First-principles data

monoclinic Cd$_4$ZnS$_3$Se$_2$ (space group Cm) by BEEF-vdW => calculated smallest direct gap 0.920 eV
rhombohedral SnZrO$_3$ (space group R$\bar{3}$) by rVV10 => calculated smallest direct gap 2.950 eV
BiF3 (space group Cmcm) by HISS+SOC => calculated smallest direct gap 6.133 eV
InGa5TeSe5 (space group Cm), sheet, 2 layers by r2SCAN+D3(BJ) => calculated smallest direct gap 1.758 eV
rhombohedral SrTl$_2$O$_2$ (space group R$\bar{3}$m) by vdW-DF3-opt2 => calculated smallest direct gap 1.657 eV
trigonal PtSeTe (space group P$\bar{3}$m1), nanosheet, 1 layer by r2SCAN (remark: doubtful: the gap is so narrow that the bands may be crossed or inverted) => calculated smallest direct gap 0.827 eV
(001) orthorhombic ordered RbCl$_{0.2}$I$_{0.8}$ surface (space group Immm), 12.7 Å film by PBEsol => calculated smallest direct gap 3.280 eV
(110) tetragonal BeHgS$_2$ surface (space group I$\bar{4}$2d), 3.8 Å film by TASK => calculated smallest direct gap 3.426 eV